With DFT-PBEsol, we obtain for the solute Ga on the (111) surface of Cu [Fm-3m] (unreconstructed, with the A step (close-packed, with a square microfacet), on the vicinal (557) surface with terraces 12.4 Å wide, one Ga per 7.6 Å of step, with Ga as an adatom on the terrace, in an hcp hollow) a height above the unrelaxed terrace of 1.89 Å and a shortest Ga-Cu distance of 2.44 Å.